Simulation summary

compound & symmetry & system & theory & remark & result & experiment \\
\hline
Zr$_{3}$TiN$_{5}$ (zirconium titanium nitride) & Cm & - & r2SCAN meta-GGA & - & B$_{0}$ 214 GPa & - \\
CaTe3 & C2/m & - & r²SCAN+rVV10 & - & density 5.07 g/cm³; cohesive energy E$_{c}$ 3.24 eV per atom; D(E$_{F}$) 0.09 per eV per atom & - \\
(010) CuSi$_{2}$N$_{3}$ surface & Cc & - & r2SCAN meta-GGA & - & IP 4.67 eV & - \\
TiWTe$_{4}$ (titanium tungsten telluride) & Pmn2$_{1}$ & - & r²SCAN+rVV10 & - & density 7.93 g/cm³; E$_{hull}$ (compound itself excluded from the hull) 126 meV per atom; cohesive energy E$_{c}$ 4.23 eV per atom; D(E$_{F}$) 0.44 per eV per atom & - \\
(001) orthorhombic barium metasilicate surface & - & - & r2SCAN meta-GGA & - & semi-local DFT ionization potential (IP) 5.51 eV; electron affinity E$_{ea}$ calculated with a semilocal XC functional 0.16 eV & - \\
Ca$_{9}$In$_{10}$Si$_{12}$O$_{48}$ & F222 & - & r2SCAN meta-GGA & - & density 4.68 g/cm³; E$_{hull}$ (compound itself excluded from the hull) 35 meV per atom; cohesive energy E$_{c}$ 5.76 eV per atom & - \\
Y$_{3}$Sc$_{3}$MoSb$_{2}$ (yttrium scandium molybdenum antimonide) & P$\bar{6}$2m & - & r2SCAN meta-GGA & - & net spin moment 0.02 μB/atom & - \\
Na$_{26}$Li$_{2}$Mg$_{24}$RhBi$_{25}$ & P2 & - & r2SCAN meta-GGA & - & B$_{0}$ 26 GPa & - \\
NiSi$_{2}$ (nickel disilicide) & Fm$\bar{3}$m & - & r2SCAN meta-GGA & - & formation energy from the elements -0.35 eV per atom & formation enthalpy = -86.5 kJ/mol (298 K) \\
CsPb$_{26}$Se$_{26}$F & Fm$\bar{3}$m & - & r2SCAN meta-GGA & - & mean atomic volume 29.5 Å³/atom & - \\
Nb$_{2}$SnB$_{3}$ (niobium tin boride) & Immm & - & r2SCAN meta-GGA & - & density 7.08 g/cm³; E$_{hull}$ (compound itself excluded from the hull) 51 meV per atom; cohesive energy E$_{c}$ 6.41 eV per atom; D(E$_{F}$) 0.32 per eV per atom & - \\
InAl(PO$_{4}$)$_{2}$ & C2/m & - & r2SCAN meta-GGA & - & theoretical E$_{g}$ 3.94 eV & - \\
Li2MgZnAs2 & I-42d & - & G0W0 with spin-orbit coupling & - & theoretical E$_{g}$ 2.07 eV & - \\
Y$_{2}$AuAlO$_{5}$ (yttrium gold aluminum oxide) & P$\bar{6}$m2 & (10$\bar{1}$0) surface & r2SCAN meta-GGA & may be polar & surface energy 1.04 J/m² & - \\
Ag2HgSnTe2S2 & C2 & - & r²SCAN+rVV10 & - & B$_{0}$ 43 GPa & - \\
Ir9Pt12Cu2Zn4 & P-31m & - & DFT-LDA & - & mean atomic volume 13.9 Å³/atom & - \\